| compound | symmetry | theory | remark | bulk modulus [GPa] |
|---|---|---|---|---|
| tetragonal Co₂PdPt | P4mm, no. 99 | r2SCAN meta-GGA | doubtful: it relaxed to a cell whose proportions differ from the given one's by over 8% | 209 |
| trigonal AsGa₅InSb₅ | P3m1, no. 156 | DFT (PBEsol) | - | 51 |
| V4Nb | R-3m | PET-MAD-S 1.6 (machine-learned potential) | - | 138 |
| Sc2Cu2GeSn | P3m1 | PET-OMAD-S (machine-learned potential) | - | 98 |
| HfPd2O6 | P-31m | DFT (PBEsol) | - | 219 |
| hexagonal AlInZr₄ | P6̄m2, no. 187 | HSE12 | - | 109 |
| tetragonal Ag₂Ga₂PdPt₃ | I4mm, no. 107 | DFT (PBEsol) | - | 182 |
| rhombohedral MgPdSrZn | R3m, no. 160 | DFT (PBEsol) | - | 43 |